Computed values

reactant-side complex (gas-phase insertion, MoBr4 + SiF2 → Mo(SiBrF2)Br3), triplet | ωB97X-D3(BJ) | scissile Mo–Br bond distance: 2.43 Å | Mayer bond order of the Mo–Br bond broken in the reaction: 0.91 | r_Mo–Si (bond formed during the reaction): 3.43 Å | Mayer bond order of the Mo–Si bond formed in the reaction: 0.05 | r_Si–Br (bond formed during the reaction): 2.78 Å | Mayer bond order of the Si–Br bond formed in the reaction: 0.34
Mo diffusion along the Σ3 (112)[1-10] symmetric tilt grain boundary in fcc Rh | r²SCAN (remark: this method missed its lab check) | energy of substitutional Mo relative to the lowest-energy Mo configuration there: 0.00 eV | energy of the Mo–vacancy complex on Rh sites above the most stable Mo configuration there: 1.46 eV | relative energy of the Mo interstitial or interstitialcy, referenced to the most stable Mo state there: 2.66 eV
monoclinic hafnium oxide in P2_1/c, (N_i + Sn_Hf) complex, in its lowest form at each charge | r²SCAN (remark: not checked against measurements) | (−3/−1) thermodynamic transition level above the valence band edge: 2.99 eV | d(ET − EV)/dp, -1/-3 level: 16 meV/GPa | ∂(E_CBM − ε(-1/-3))/∂P: -11 meV/GPa
cleavage of the Si–O bond by aqueous HF2⁻ in the Si(OSiH3)F2-OSiH3 cluster model of SiO2, 1 further explicit water, etchant at 1 mol/L, associative path | PBE0-D3(BJ)/SMD//B3LYP-D4 (remark: this method missed its lab check; with so few waters the separated reactants lie too high, so the etchant seems too reactive) | relative Gibbs energy of the pre-reactive complex (25 °C, separated reactants as zero): 26.4 kJ mol⁻¹ | ΔG‡(TS1) vs. separated reactants (Si–F formation, 25 °C): 29.3 kJ mol⁻¹ | Gibbs free energy of the first intermediate (adduct) relative to the separated reactants at 25 °C: 7.5 kJ mol⁻¹ | G(TS2) − ΣG(isolated reactants) for the Si–O bond-forming step at 25 °C: 35.9 kJ mol⁻¹ | relative Gibbs energy of the adduct INT2 (25 °C, separated reactants as zero): 37.1 kJ mol⁻¹ | ΔG of TS3 vs. separated reactants (Si-O bond breaking, 2 H transfers, 25 °C): 49.1 kJ mol⁻¹
α-cristobalite SiO2(101) with 4.9 single silanols per nm², band of the rock of CH3 bonded to Hf (the higher in wavenumber of 2 such; one mode per cell) at the reacting site after the step O-H* + HfCp2Me2 → O-Hf(C5H5)2Me* + CH4, 1.6 nm² cell | GGA-PBEsol (remark: such values missed their lab check in r2SCAN+rVV10; the product may have lower forms) | harm. freq.: 731 cm-1
monoclinic zirconia, (Y_Zr + La_Zr) complex, charge -1, spin 1/2, about C1 symmetry, nucleus: Zr with 7 O at 2.04 to 2.34 Å, 4.02 Å from the atom with the most spin | HSE06 (remark: this charge is never the stable one; the isotropic part is numerically unsure by about 3 MHz; the isotropic part lacks core polarization) | ⁹¹Zr hyperfine interaction tensor eigenvalue closest to zero: -4.62 MHz | A(⁹¹Zr) principal value (middle in magnitude): -4.66 MHz | A(⁹¹Zr) principal value (largest in magnitude): -16.0 MHz
zincblende gallium phosphide in F-43m, (Vac_P + N_P) complex, charge -1, C1 symmetry, local vibrational mode: the highest of 3 | r²SCAN | fraction of the mode's kinetic energy localized on the defect's N atom: 0.92 | fractional contribution to the mode kinetic energy from a Ga neighbour 2.04 Å away from the N of the defect: 0.02 | angle between ⟨110⟩ and the displacement of the defect N atom: 16 degrees
amorphous oxide with a metal composition of In:Ga:Zn = 1:3:6, Zn atom (bonded to 4 O; 3.85 Å from the defect) at an O vacancy (charge 0; the missing O was bonded to 1 Ga and 3 Zn; nearest metals Zn at 1.5 Å, Ga at 1.6 Å, Zn at 2.0 Å, Zn at 2.7 Å and Zn at 3.5 Å) | HSE06 on r²SCAN geometries (remark: such values missed their lab check; a learned potential made the glass) | zinc-67 quadrupolar coupling C_Q: 22.3 MHz